{"compound": "gas-phase reaction Mn(CF3)(CO)5 → Mn(CO)5 + CF3", "method": "PBE0-D3(BJ)", "Mn-L bond length in the reactant (L = leaving ligand, bound through C) [Å]": 2.085, "total Wiberg-Mayer bond index to the leaving ligand": 0.50, "inverse compliance constant of the breaking bond [N/m]": 161, "net charge on the dissociating ligand in the undissociated reactant from Bader analysis [e]": -0.48, "vertical electronic dissociation energy (unrelaxed fragments) [kJ/mol]": 267}